Simulation summary

Task: estimate the r²SCAN result for Ti substituting for Gd in M-type GdTaO4 (C2/c) (1 in 4).
Answer: net spin magnetic moment per cell 22 Bohr magnetons and largest atomic spin magnetic moment 6.750 Bohr magnetons

Task: estimate the BEEF-vdW result for the (110) surface of MoMn2Ga (Fm-3m) (4.1 Å film) (remark: doubtful).
Answer: density of states within about 0.2 eV of the Fermi energy 1.014 states/eV per atom, spin polarization near the Fermi level -7.03 % and largest atomic spin magnetic moment 3.274 Bohr magnetons

Task: estimate the r²SCAN result for the (11-20) surface plane of Ni3Ag3Sn2 intermetallic (R-3m) (d_slab = 6.5 Å).
Answer: surface energy 1.08 J m⁻²

Task: estimate the MS-B86bl result for the (110) surface of MoIr3Al2 (P4/mmm) (12.2 Å film).
Answer: E_vac − EF 4.75 eV